Computed values

HISS gives one Si atom replacing C in the vicinity of the SiO2/4H-SiC(11-20) interface (4-fold Si-coordinated site in 4H-SiC, 2.0 Å away from interface 1) (remark: one site in one model; includes a wider rearrangement of the stack; the same calculation in HSE06 missed its lab check) a transition level above valence band of 4H-SiC (+2/+1) of 0.95 eV, a transition level above valence band of 4H-SiC (+1/0) of 1.03 eV and a transition level above valence band of 4H-SiC (0/-1) of 3.64 eV.